r2SCAN shifted to the HSE06 gap gives Pr4O4(AsO4)Br [P42/m] (remark: 4f levels left out) a direct absorption edge (α = 1 μm⁻¹) of 5.65 eV, a calculated optical absorption onset relative to Eg of 0.10 eV, a direct absorption edge (α = 10 μm⁻¹) of 6.37 eV, an optical absorption coefficient for vertical transitions at a wavelength of 589 nm of 0.00 per μm and an ideal solar cell efficiency η (thickness L = 0.5 μm, direct absorption) of 0.0 %. r2SCAN shifted to the HSE06 gap predicts that Cr2IO8Pa [Cmmm] has a direct absorption edge (α = 1 μm⁻¹) of 3.07 eV, a calculated optical absorption onset relative to Eg of 0.46 eV, a direct absorption edge (α = 10 μm⁻¹) of 3.33 eV, an optical absorption coefficient for vertical transitions at a wavelength of 589 nm of 0.00 per μm and an ideal solar cell efficiency η (thickness L = 0.5 μm, direct absorption) of 3.1 %. r2SCAN+rVV10 shifted to the HSE06 gap predicts that GdHgKS3 [Cmcm] has a direct absorption edge (α = 1 μm⁻¹) of 2.90 eV, a calculated optical absorption onset relative to Eg of 0.09 eV, a direct absorption edge (α = 10 μm⁻¹) of 3.65 eV, an optical absorption coefficient for vertical transitions at a wavelength of 589 nm of 0.00 per μm and an ideal solar cell efficiency η (thickness L = 0.5 μm, direct absorption) of 5.7 %. r2SCAN+rVV10 shifted to the HSE06 gap predicts that Br2ClCsSr [P4/mmm] has a direct absorption edge (α = 1 μm⁻¹) of 5.90 eV, a calculated optical absorption onset relative to Eg of 0.28 eV, a direct absorption edge (α = 10 μm⁻¹) of 6.64 eV, an optical absorption coefficient for vertical transitions at a wavelength of 589 nm of 0.00 per μm and an ideal solar cell efficiency η (thickness L = 0.5 μm, direct absorption) of 0.0 %. r2SCAN+rVV10 shifted to the HSE06 gap gives C12H14N4NiO6 [P-1] a direct absorption edge (α = 1 μm⁻¹) of 3.97 eV, a calculated optical absorption onset relative to Eg of 0.54 eV, a direct absorption edge (α = 10 μm⁻¹) of 5.24 eV, an optical absorption coefficient for vertical transitions at a wavelength of 589 nm of 0.00 per μm and an ideal solar cell efficiency η (thickness L = 0.5 μm, direct absorption) of 0.2 %. r2SCAN+rVV10 shifted to the HSE06 gap predicts that Na2IrH7 [C2/c] has a direct absorption edge (α = 1 μm⁻¹) of 5.21 eV, a calculated optical absorption onset relative to Eg of 0.52 eV, a direct absorption edge (α = 10 μm⁻¹) of 5.89 eV, an optical absorption coefficient for vertical transitions at a wavelength of 589 nm of 0.00 per μm and an ideal solar cell efficiency η (thickness L = 0.5 μm, direct absorption) of 0.0 %. r2SCAN+rVV10 shifted to the HSE06 gap predicts that C14H32N2O8P2 [P-1] has a direct absorption edge (α = 1 μm⁻¹) of 5.76 eV, a calculated optical absorption onset relative to Eg of 0.09 eV, a direct absorption edge (α = 10 μm⁻¹) of 5.84 eV, an optical absorption coefficient for vertical transitions at a wavelength of 589 nm of 0.00 per μm and an ideal solar cell efficiency η (thickness L = 0.5 μm, direct absorption) of 0.0 %. r2SCAN+U shifted to the HSE06 gap gives Ba2NiO6Te [R-3m] a direct absorption edge (α = 1 μm⁻¹) of 4.47 eV, a calculated optical absorption onset relative to Eg of 0.16 eV, a direct absorption edge (α = 10 μm⁻¹) of 4.98 eV, an optical absorption coefficient for vertical transitions at a wavelength of 589 nm of 0.00 per μm and an ideal solar cell efficiency η (thickness L = 0.5 μm, direct absorption) of 0.0 %.